Simulation summary

formula  space group  system  theory  remark  result
HfSiO4  I41/amd  Zn migration by the interstitial mechanism, path: the lowest for long-range travel along one line, charge 0  HSE  not checked against measurements  lowest principal value of the migration dipole tensor, P_saddle − ⟨P_ground⟩ with the ground state averaged over its orientations (positive when it dilates the lattice) -15.0 eV; ΔP_2 (ΔP_1 ≤ ΔP_2 ≤ ΔP_3), principal values of the saddle-point elastic dipole minus the orientation-averaged ground-state dipole, positive = expansive 1.7 eV; highest principal value of the activation elastic dipole tensor (saddle point minus orientation-averaged ground state, positive for expansion) 2.6 eV
amorphous Al2O3 film surface carrying 7.2 fluorine atoms per nm²  -  ligand transfer F* + Zn(C2H5)2 → C2H5* + ZnF(C2H5), which hands C2H5 to a top Al atom (originally bonded to 2 O and 2 F), 1.11 nm² surface cell  HSE06-D3(BJ)//r2SCAN+rVV10  r2SCAN+rVV10 missed its lab check on barriers; one patch of a glass that a learned potential made; the surface is metastable, as it has a lower form  energy barrier from the adsorbed state 0.54 eV; TS energy relative to separated reactants -0.30 eV; backward barrier from the adsorbed product state 0.31 eV